We ran r²SCAN+rVV10 on a free-standing HfO<sub>2</sub> slab (parent phase: antipolar orthorhombic Pbca, orientation: (211), cation layers: 5) (orientation referred to a 10.0 Å × 5.2 Å × 5.0 Å cell, in-plane strain ε<sub>xx</sub> = ε<sub>yy</sub> = -3%, uncovered faces) (remark: not checked against measurements) and found that its separation of cation layers 1 and 2 (layer 1 outermost, mean of the two faces) is 3.024 angstrom and its separation of cation layers 2 and 3 (layer 1 outermost, mean of the two faces) is 3.012 angstrom.

We ran r²SCAN+rVV10 on an isolated slab with 6 metal-atom layers built from bulk P42/nmc Hf<sub>0.5</sub>Zr<sub>0.5</sub>O<sub>2</sub> in the (001) orientation (layered order with alternate Hf and Zr planes, 3.6 × 3.6 × 5.2 Å reference cell for indices, 1×2 in-plane repeat, no surface passivation) (remark: not checked against measurements; it may have no barrier to the lower form; only metastable) and found that its separation of cation layers 1 and 2 (layer 1 outermost, mean of the two faces) is 2.639 angstrom, its separation of cation layers 2 and 3 (layer 1 outermost, mean of the two faces) is 2.614 angstrom and its separation of cation layers 3 and 4 (layer 1 outermost, mean of the two faces) is 2.605 angstrom.